When a (10-1)-oriented monoclinic IrTe3 surface (P21/c) is calculated with r2SCAN+rVV10, the surface energy γ is 0.64 J m-2.
We ran r2SCAN+rVV10 on a (10-10)-oriented trigonal CaSn2S2 surface (P-3m1) (remark: perhaps lowered by a distortion) and found that its surface energy γ is 0.55 J m-2.
When LaMg2TaN4 (P3121) is calculated with r2SCAN, the G is 61 GPa and the E is 154 GPa.
We ran an optimally tuned hybrid (PBE-based, with a spin-orbit correction) on orthorhombic Cd2Zn3InGa4As5S5 (Pmm2) and found that its calculated difference between the minimum direct gap and the fundamental gap with the optimally tuned hybrid functional is 0.00 eV.
We ran r2SCAN on α-pentatantalum trisilicide and found that its √⟨v_F²⟩ is 5.35 10⁵ m/s, its unscreened plasma frequency along a is 3.91 eV, its ω_p (E ∥ b) is 3.91 eV and its c-axis plasma frequency is 4.02 eV.
When monoclinic lithium nickelate (C2/m) is calculated with HSE06, the total magnetic moment per atom is 0.00 Bohr magnetons per atom.
We ran r2SCAN on trigonal SrSn2 (P-3m1) and found that its total magnetic moment per atom is 0.00 Bohr magnetons per atom.
When a (0001)-oriented hexagonal BeNb2O4 surface (P63/mmc) is calculated with r2SCAN, the valence band maximum below the vacuum level is 4.04 eV.
When the (100) surface of NaTiPdAgBi2 (I212121) is calculated with r2SCAN, the E_vac − E_F is 3.73 eV.
When orthorhombic Sc3ZnB5 (Cmcm) is calculated with r2SCAN, the G is 133 GPa and the E is 311 GPa.
When orthorhombic Ti4Ta2O13 (Ima2) is calculated with r2SCANh, the ε_∞ is 6.27, the min ω_opt(Γ) is -22 1/cm and the highest phonon frequency at Γ with the non-analytical term correction is 907 1/cm.
We ran DD-r2SCANH with spin-orbit coupling on Cs6Cu2Si2Te7Se (Pm) and found that its DD-r²SCANH direct–fundamental gap difference E_g,dir − E_g is 0.00 eV.